* (-301) twinning interface in monoclinic HfO2: HSE (remark: from thin grains and few k-points, so it can be tenths of an eV off; the two grains' band edges are offset, which narrows the gap; a lower structure may exist) calculated band gap 5.21 eV, highest occupied level relative to the bulk valence band maximum 0.23 eV, lowest empty level relative to the bulk conduction band minimum -0.01 eV
* Si [Fd-3m], ordered As-for-Si substitution (1 per 16 Si sites), F-43m Si15As cell, zero net charge, (111)[11-2] shear deformation with all other strains free to relax: r²SCAN (remark: on a k-mesh that may miss the band edges) calculated band gap (from the highest filled to the lowest empty level, so zero if the guest adds carriers, at 0% shear strain) 0.00 eV, calculated band gap (from the highest filled to the lowest empty level, so zero if the guest adds carriers, at 1.4% shear strain) 0.00 eV, calculated band gap (from the highest filled to the lowest empty level, so zero if the guest adds carriers, at 3.5% shear strain) 0.00 eV, calculated band gap (from the highest filled to the lowest empty level, so zero if the guest adds carriers, at 7% shear strain) 0.00 eV, calculated band gap (from the highest filled to the lowest empty level, so zero if the guest adds carriers, at 10.5% shear strain) 0.00 eV, calculated band gap (from the highest filled to the lowest empty level, so zero if the guest adds carriers, at 14% shear strain) 0.00 eV
* AlN [P63mc], wurtzite structure, under a constant hydrostatic pressure of 4 GPa, in tension along [0001], other stresses relaxed, stress and strain counted from the hydrostatic state: r²SCAN (remark: on a coarse k-mesh that may miss the band edges) band gap (at r2SCAN's highest stress) 2.97 eV